Simulation summary

## cuprite Cu2O, In substitutional on Cu (In_Cu)
DD-RSH-CAM results
remark: this charge state isn't settled
nearest-neighbour In–O distance, charge state +1: 2.19 angstrom
magnitude of the In displacement from its lattice site for defect charge +1: 0.02 angstrom
nearest-neighbour In–O distance, charge state 0: 2.26 angstrom
magnitude of the In displacement from its lattice site for defect charge 0: 0.29 angstrom

## anatase TiO2 (space group I4_1/amd, no. 141), In substitutional on Ti (In_Ti)
HSE06 results
remark: this charge state isn't settled
nearest-neighbour In–O distance, charge state +3: 2.01 angstrom
magnitude of the In displacement from its lattice site for defect charge +3: 0.17 angstrom
nearest-neighbour In–O distance, charge state +2: 2.04 angstrom
magnitude of the In displacement from its lattice site for defect charge +2: 0.09 angstrom
nearest-neighbour In–O distance, charge state -1: 2.07 angstrom
magnitude of the In displacement from its lattice site for defect charge -1: 0.00 angstrom

## monoclinic ZrO2, In substitutional on Zr (In_Zr)
DD-RSH-CAM results
remark: this charge state isn't settled
nearest-neighbour In–O distance, charge state -1: 2.11 angstrom
magnitude of the In displacement from its lattice site for defect charge -1: 0.05 angstrom

## ferroelectric LiNbO3, In substitutional on Nb (In_Nb)
HSE06 results
nearest-neighbour In–O distance, charge state +4: 2.01 angstrom
magnitude of the In displacement from its lattice site for defect charge +4: 0.55 angstrom
nearest-neighbour In–O distance, charge state +3: 2.03 angstrom
magnitude of the In displacement from its lattice site for defect charge +3: 0.49 angstrom
nearest-neighbour In–O distance, charge state +2: 2.02 angstrom
magnitude of the In displacement from its lattice site for defect charge +2: 0.30 angstrom

## α-quartz GeO2, In substitutional on Ge (In_Ge)
HSE06 results
nearest-neighbour In–O distance, charge state +3: 1.96 angstrom
magnitude of the In displacement from its lattice site for defect charge +3: 2.04 angstrom
nearest-neighbour In–O distance, charge state -1: 2.01 angstrom
magnitude of the In displacement from its lattice site for defect charge -1: 0.15 angstrom

## alpha-Ga2O3 (space group R-3c, no. 167), In substitutional on Ga (In_Ga)
r2SCAN results
nearest-neighbour In–O distance, charge state 0: 2.04 angstrom
magnitude of the In displacement from its lattice site for defect charge 0: 0.08 angstrom

## ordered PbZr0.5Ti0.5O3 (space group R3m, no. 160), In substitutional on Ti (In_Ti)
r2SCAN results
remark: this charge state isn't settled
nearest-neighbour In–O distance, charge state 0: 2.10 angstrom
magnitude of the In displacement from its lattice site for defect charge 0: 0.05 angstrom
nearest-neighbour In–O distance, charge state -1: 2.08 angstrom
magnitude of the In displacement from its lattice site for defect charge -1: 0.04 angstrom

## MgAl2O4 spinel, In substitutional on Al (In_Al)
DD-RSH-CAM results
remark: this charge state isn't settled
nearest-neighbour In–O distance, charge state -2: 2.28 angstrom
magnitude of the In displacement from its lattice site for defect charge -2: 0.35 angstrom

## ordered Hf0.5Zr0.5O2 (space group P2_1, no. 4), In substitutional on Hf (In_Hf), atomically ordered alloy
DD-RSH-CAM results
nearest-neighbour In–O distance, charge state +1: 2.06 angstrom
magnitude of the In displacement from its lattice site for defect charge +1: 0.15 angstrom
nearest-neighbour In–O distance, charge state -1: 2.08 angstrom
magnitude of the In displacement from its lattice site for defect charge -1: 0.05 angstrom

## sinoite (Si2ON2), In substitutional on Si (In_Si)
r2SCAN results
nearest-neighbour In–O distance, charge state 0: 1.95 angstrom
magnitude of the In displacement from its lattice site for defect charge 0: 0.36 angstrom
nearest-neighbour In–O distance, charge state -1: 1.96 angstrom
magnitude of the In displacement from its lattice site for defect charge -1: 0.22 angstrom
nearest-neighbour In–N distance, charge state -3: 2.12 angstrom
magnitude of the In displacement from its lattice site for defect charge -3: 0.71 angstrom

## YAG (Y3Al5O12) (space group Ia-3d), In on Y's site
r2SCAN results
remark: this charge state isn't settled
nearest-neighbour In–O distance, charge state -2: 2.55 angstrom
magnitude of the In displacement from its lattice site for defect charge -2: 0.00 angstrom

## monoclinic HfO2, In substitutional on Hf (In_Hf)
DD-RSH-CAM results
nearest-neighbour In–O distance, charge state +3: 2.00 angstrom
magnitude of the In displacement from its lattice site for defect charge +3: 0.73 angstrom
nearest-neighbour In–O distance, charge state +2: 2.05 angstrom
magnitude of the In displacement from its lattice site for defect charge +2: 0.30 angstrom
nearest-neighbour In–O distance, charge state +1: 2.07 angstrom
magnitude of the In displacement from its lattice site for defect charge +1: 0.15 angstrom

## zeta-Nb2O5, In substitutional on Nb (In_Nb)
r2SCAN results
nearest-neighbour In–O distance, charge state 0: 2.01 angstrom
magnitude of the In displacement from its lattice site for defect charge 0: 0.24 angstrom
nearest-neighbour In–O distance, charge state -1: 2.08 angstrom
magnitude of the In displacement from its lattice site for defect charge -1: 0.11 angstrom
nearest-neighbour In–O distance, charge state -2: 2.05 angstrom
magnitude of the In displacement from its lattice site for defect charge -2: 0.08 angstrom

## Aurivillius-phase SrBi2Ta2O9 (space group Cmc2_1, no. 36), In substitutional on Sr (In_Sr)
HSE06 results
nearest-neighbour In–O distance, charge state +1: 2.17 angstrom
magnitude of the In displacement from its lattice site for defect charge +1: 0.23 angstrom
nearest-neighbour In–O distance, charge state -1: 2.66 angstrom
magnitude of the In displacement from its lattice site for defect charge -1: 0.01 angstrom